r²SCAN+rVV10 run on otherwise clean AlAs(110) surface, reaction Ga(CH3)2* → GaCH3* + CH3* (decomposition of an adsorbed fragment; the group's CH3 moves to a surface Al atom that is three or more bonds from its site, and its Ga atom bonds to a surface As atom that is two bonds from its site) at two bonded surface atoms (Al-CH3 and As-Ga(CH3)2), slab model with a 1.36 nm² lateral cell finished: QTAIM (Bader) charge of the reacting Al atom at the transition state = 2.16 e, QTAIM (Bader) charge of the reacting As atom at the transition state = -1.97 e, QTAIM (Bader) charge of the reacting Ga atom at the transition state = 0.97 e, QTAIM (Bader) charge of the reacting C atom at the transition state = -0.72 e
r²SCAN-D4/SMD//B3LYP-D4 run on the aqueous cleavage of the Sn-O bond of Sn(OH)3-OSn(OH)3 (a cluster model of SnO2) by HF, 6 further explicit waters, etchant at 1 mol/L, a path on which the metal first binds the new group (remark: this method missed its lab check; in ωB97M-V/SMD it lies below a neighboring minimum, so is no barrier from that side; includes the metal's uptake of water; the metal may hold too few waters; forms with a further bridge, which can be much lower, were left out) finished: Gibbs free energy of TS2 (2 H transfers) relative to the separated reactants at 25 °C = -115.3 kJ mol⁻¹
PBEsol on HSE06 geometries run on h-boron nitride, pair made of N on the B site and C at the B position, at the measured lattice, charge 0, spin 1/2, about C1 symmetry, nucleus: N with 1 C at 1.28 Å and 1 B at 1.44 Å, 2.21 Å from the atom with the most spin finished: isotropic hyperfine parameter A_iso of ¹⁴N = 36.3 MHz, ¹⁴N anisotropic hyperfine constant b (A∥ = a + 2b) = 4.39 MHz, ¹⁴N nuclear quadrupole coupling constant = -3.59 MHz, site spin magnetisation (Voronoi-cell integration) = 0.086 electrons
r²SCAN ΔSCF on HSE06 geometries run on orthorhombic Hf0.5Zr0.5O2(100) film on an amorphous SiO2 substrate, O atom (bonded to 1 Si at 1.62 Å, 1 Hf at 2.10 Å and 1 Zr at 2.42 Å; 3.1 Å from the defect's centre; at the interface) at an O vacancy with added 2 H (charge 0; 0.9 Å into the orthorhombic Hf0.5Zr0.5O2 from the interface) in a stack (remark: atoms' shifts narrowly missed their lab check; one small model of the interface; the alloy is an ordered stand-in) finished: ΔBE O 1s vs. the mean reference line in pristine orthorhombic Hf0.5Zr0.5O2 = 0.21 eV
r²SCAN with half a core hole run on a-InGaZnO4 (low density, 4.75 g/cc), O atom (neighbours Zn at 1.92 Å (which has 4 O), In at 2.04 Å (4 O), In at 2.11 Å (5 O); 3.0 Å from the defect) at an O vacancy (charge 0; the missing O was bonded to 2 In and 1 Ga; nearest metals Ga at 1.6 Å, In at 1.8 Å, In at 2.4 Å, Ga at 3.4 Å and In at 3.6 Å), smeared by 1 eV, energy axis anchored to the peak position measured for ZnO (remark: such values missed their lab check; a learned potential made the glass) finished: rising-edge energy at 0.25 Mb in the O K-edge absorption spectrum = 531.04 eV, intensity-weighted mean energy of the O K-edge absorption (528–548 eV) = 538.34 eV, 1st peak energy in O K-XANES (of 4 peaks) = 534.1 eV, O K-edge XAS peak position (peak 2 of 4) = 536.2 eV, O K-edge absorption peak energy (3rd of 4 peaks) = 538.2 eV, energy of the 4th of 4 peaks in the oxygen K-edge X-ray absorption spectrum = 545.4 eV
r²SCAN ΔSCF on r²SCAN+rVV10 geometries run on bare GaN (10-10) substrate, C atom (bonded to H and 2 C, and to Ga of the surface) of intact adsorbed Pt(MeCp)Me3, coverage 1.01 × 10¹⁴ cm⁻² (remark: its lab check passed, but had no case like this; partly dissociated, with a bond stretched by over 18%; at best metastable, as a reacted form is lower) finished: C 1s core-level binding energy (CLBE, from the surface's pre-adsorption vacuum level, aligned to one measured peak) = 289.03 eV
LAK on r²SCAN geometries run on amorphous In-Ga-Zn oxide (In:Ga:Zn = 2:1:2), In atom (bonded to 5 O; to 4 O without the defect; 3.63 Å from the defect) at an O vacancy (charge +2; the missing O was bonded to 2 In and 1 Zn; nearest metals In at 2.2 Å, In at 2.3 Å, Zn at 2.5 Å, Zn at 2.9 Å and Ga at 3.5 Å) (remark: such values missed their lab check, which had only other elements; a learned potential made the glass) finished: ¹¹⁵In C_Q = 236 MHz
ωB97M-V//ωB97X-D3(BJ) run on entrance complex for the Pt(CH2)(CH3)(CO)2 + NH3 abstraction channel of the gas-phase Pt(CH3)2(CO)2 + NH2 reaction, doublet spin state (remark: not checked against measurements) finished: H_rel (298 K, separated reactants as zero) = 0.3 kJ mol⁻¹